With r²SCAN, we obtain for a H dopant on an O site (H_O) in anti-ThCr2Si2-type La₂BiO₂ (1 in 10) a lattice parameter a of 4.082 angstrom, a unit-cell edge length c of 13.98 angstrom, an average distance from the impurity site to the 4 nearest atoms of 2.483 angstrom and a relative variation of the volume per atom of -1.551 %.

With HSE06, we obtain for a neutral Al-on-Ag antisite defect (Al_Ag) (site 1 of 3) in Au₂Ag₅Al (Pbam) (32-atom cell) a near-Fermi-level density of states (DOS, window half-width ≈ 0.4 eV) of 0.248 states/eV per atom.

With PBEsol, we obtain for a Li dopant on a Na site (Li_Na) in cubic NaO₃Cl (1 in 8) a substitution energy of 0.06 eV.

With SevenNet-0 (machine-learned potential), we obtain for La₂Pd₆B (0001) (P3̄m1) (10.6 Å film) a surface energy σ of 0.62 J m⁻².

Calculations on Zn substituting for Al (site 2 of 2) in HgAl2S4 (I-4) (1 in 16) with r²SCAN yield a calculated maximum gap around the Fermi energy of 2.375 eV and a calculated occupied-unoccupied gap of 0.000 eV.

With HSE06+BSE, we obtain for KAlSe2 (C2/c) a power reflection coefficient at 589 nm of 14.77 % and a n(589 nm) of 2.248.

With HLE16, we obtain for Hf₃S₃Se₂Te (R3) a calculated E_gap of 0.82 eV.

Calculations on Y₄CoCu₃ (Pmm2) with HSE12s yield a near-Fermi-level density of states (DOS, window half-width ≈ 0.4 eV) of 0.685 states/eV per atom.

Calculations on a Zn dopant on an Ag site (Zn_Ag) in AgGa₂Al₅ (C2/m) (1 in 4) with r²SCAN yield a near-Fermi-level density of states (DOS, window half-width ≈ 0.4 eV) of 0.321 states/eV per atom.

Calculations on Cu₂InGaSe₄ (I4̄) with LDA+U yield a V/N of 22.9 Å3/atom.

Calculations on Ba2Sr2CuAgSb2 (P-4m2) with vdW-DF2 yield a V/N of 36.2 Å3/atom.

Calculations on chromium diphosphide (C2/m) with r²SCAN yield a shortest interatomic distance of 2.183 angstrom.